Formula; Theory; Result
Ge-containing Si(001) at −1.5% strain in equilibrium with a reservoir of As at Δμ = −0.13 eV; r²SCAN; "E_surf 0.513 J/m2; clearing chemical potential -0.979 eV; mean surface stress 1.83 N/m; distance to the nearest boundary in the phase diagram 0.85 eV; segregation energy E_seg -0.000114 eV"
arsenic in silicon (001) under hydrogen at Δμ = −0.3 eV; r²SCAN; "E_surf 0.625 J/m2; clearing chemical potential -1.06 eV; distance to the nearest boundary in the phase diagram 0.14 eV; segregation energy E_seg -1.04 eV"